Calculated properties

DFT-HSE06 predicts that a (100) slab of BO2SeY (Cmc2_1) (11.2 Å thick film) has a theoretical Eg (direct) of 3.899 eV.
DFT-HSE06 predicts that AsCuGeS (R3m) has an average DOS within approximately ±0.4 eV of the Fermi level of 0.017 states/eV per atom.
DFT-r2SCAN gives BiGaLaSb (C222_1) an a-axis lattice constant of 4.462 Å, a cell length b of 23.36 Å and a c lattice constant of 4.471 Å.
DFT-r2SCAN predicts that Mg5Si3Sr2 (Cmm2) has an average DOS within approximately ±0.4 eV of the Fermi level of 0.245 states/eV per atom.
DFT-HSE06 predicts that a (001) slab of ordered Hf0.5Ti0.5WO4 (Immm) (6.9 Å thick film) has an electron work function of 5.35 eV.
LAK gives a neutral vacant lanthanum site (3-fold site) in ordered La4As2.5P0.5 (I-4) (28-atom supercell, referenced to the pure elements) (remark: doubtful: it includes the strain energy of another functional's geometry) a formation energy E_f of 1.24 eV.
DFT (LDA) predicts that HfMgO5Ti (Cmc2_1) has a theoretical band-gap energy of 3.20 eV.
DFT-PBEsol gives sodium on the calcium site (6-fold site) in Ca3Cu2 (P4/mbm) (1/18 substitution) a substitution energy E_sub of 0.77 eV.
DFT-PBEsol predicts that BiPt2Sn (P-6m2) (remark: without LO-TO splitting) has a maximum zone-center phonon frequency (no LO-TO splitting) of 184 1/cm.
DFT-PBEsol gives the (001) surface of NaMoF6 (Fm-3m) (8.4 Å film) a CBM depth below vacuum of 5.30 eV.
DFT-HSE06 gives a (001) film of CaCrO3 (about 8 Å thick) (remark: not the ground state) a maximum local spin moment of 1.864 Bohr magnetons.
HSE12 predicts that a (100) slab of CaCl6CsMn (C2) (10.4 Å thick film) has a maximum local spin moment of 3.899 Bohr magnetons.
SevenNet-l3i5 (machine-learned potential) predicts that PdPt7Sn (Imm2) has an arithmetic mean of the Voigt and Reuss shear moduli of 42.89 GPa, a Hill-averaged Young's modulus of 120.6 GPa, a maximum zone-centre vibrational frequency of the computational cell of 160.4 1/cm, an energy of mixing ΔE_mix (reference states: Pd8Sn and Pt8Sn, both in space group I4/mmm) of -2.357 meV atom⁻¹, a νH of 0.406 and a longitudinal sound velocity vl (polycrystalline) of 3.862 km/s.
DFT (LDA) predicts that Ag4ScTi (P4/mmm) has a magnetic moment of 0.09 Bohr magnetons per atom.
rMS-RPBEl gives lanthanum on the magnesium site (site 1 of 2) in ordered Mg0.25Cd0.5Zn0.25O (Cm) (1/4 substitution) (remark: doubtful: it includes the strain energy of another functional's geometry) a substitution energy E_sub of -1.80 eV.
r2SCAN+D4 predicts that a (10-10) slab of Ag2LaZn (R-3m) (7.9 Å thick film) (remark: doubtful: the cells may differ in a second way, such as a distortion that only some of them made, so their differences needn't come from the stated change) has an average DOS within approximately ±0.2 eV of the Fermi level of 0.732 states/eV per atom.
r2SCAN+rVV10 gives Al substituting for Si in TiRuSi (Pnma) (1 in 8) an average DOS within approximately ±0.4 eV of the Fermi level of 0.459 states/eV per atom.
DFT-HSE06 predicts that the neutral hydrogen interstitial in Ca2GaPt4Sn3 (P-4m2) (30-atom supercell, referenced to the pure elements) (remark: doubtful: it includes the strain energy of another functional's geometry) has a formation energy E_f of 0.04 eV.
DFT-r2SCAN predicts that a (110)-oriented slab of IrYb (roughly 12 angstroms thick) has an electron work function of 3.63 eV.
DFT-r2SCAN predicts that a (11-20) slab of CGe3Si6 (R3m) (7.5 Å thick film) (remark: doubtful: the cells may differ in a second way, such as a distortion that only some of them made, so their differences needn't come from the stated change) has a surface energy per unit area of 1.01 J m-2.
DFT-HSE06 gives Ag substituting for Pb in a sheet of PbFAt (1 in 8) (remark: doubtful) a M_tot per cell of 0.496 Bohr magnetons and a maximum local spin moment of 0.098 Bohr magnetons.
N12 gives Co3O12Te4Zn (P-1) (remark: not the ground state) a formation energy from the elements of -0.93 eV atom⁻¹.
DFT-PBEsol predicts that the (11-20) surface of Nb4AuSiC2 (P-6m2) (7.9 Å film) has an average DOS within approximately ±0.2 eV of the Fermi level of 0.693 states/eV per atom.
r2SCAN+D3(BJ) predicts that neutral gallium on the tellurium site in ordered In0.5Ga0.5S0.75Te0.25 (P3m1) (32-atom simulation cell) (remark: doubtful: the moment doesn't fit the electron count, so bands are partly filled on this k-mesh) has a M_tot per cell of 0.751 Bohr magnetons and a maximum local spin moment of 0.119 Bohr magnetons.
DFT-PBEsol predicts that Fe4Hf5Mo (P4/mmm) has a lowest optical phonon frequency at Γ (imaginary shown as negative) of 45.16 1/cm.
DFT-PBEsol predicts that aluminum on the indium site in In2Mg3Sn3 (P-1) (1/8 substitution) has an average DOS within approximately ±0.4 eV of the Fermi level of 0.415 states/eV per atom.
DFT-r2SCAN gives Cu2MgO8P2 (C2) an a-axis lattice constant of 5.510 Å, a cell length b of 9.499 Å and a c lattice constant of 6.058 Å.
rVV10 gives ordered Ta2CSe0.5S1.5 (Pm) a formation energy from the elements of -0.93 eV atom⁻¹.
DFT-HSE06 predicts that the (10-10) surface of SrRh2 (P63/mmc) (14.0 Å film) (remark: doubtful: it includes the strain energy of another functional's geometry) has a surface energy per unit area of 1.06 J m-2.
DFT-PBEsol predicts that Al3Ga2PtSc3 (P-62m) has a formation energy from the elements of -0.87 eV atom⁻¹.
DFT-PBEsol gives Br2ClHK2Rb2 (P2/m) a theoretical band-gap energy of 3.57 eV.
r2SCAN+D3(BJ)-ATM predicts that a (100) slab of BaNb2O6 (Pbam) (12.1 Å thick film) has a surface energy per unit area of 0.89 J m-2.